* S substituting for Si at the coincidence interface of B20 CoSi(001) with O-terminated α-quartz SiO2(0001), most stable site, one solute atom per 1.54 nm², matched at 8:7 surface cells, rotated by 0°, SiO2 strained by 2.9% and 1.8%: r2SCAN meta-GGA (remark: an idealized interface, with no sites tried inside the SiO2; the partner has distorted; the host has moments that may be an artifact; the interface was relaxed in a higher electronic state) r_min(S–Co) measured from the solute 2.15 Å, r_min(S–Si) measured from the solute 2.56 Å, r_min(S–O) measured from the solute 2.82 Å, atoms-in-molecules (AIM) charge of the S solute atom -0.61 e, magnetic moment of the S solute (Hirshfeld) 0.00 Bohr magnetons, sulfur solute atomic volume from Voronoi analysis 15.8 Å³